The 119Sn Mössbauer spectrum of Fr2SnO3 [Cmcm] was studied in r2SCAN meta-GGA, where its isomer shift against CaSnO3 or SnO2 (Sn) equals 0.50 mm/s, its quadrupole splitting (Sn) equals -0.59 mm/s, its field gradient Vzz (Sn) equals 6.32 ×10²¹ V/m² and its field gradient's asymmetry (Sn) equals 0.92.
Within r2SCAN meta-GGA, the Y-Pd-Cu-Zn compound YPd4CuZn2 [R-3m, #166] is found to have an energy of formation of -0.6 eV/atom.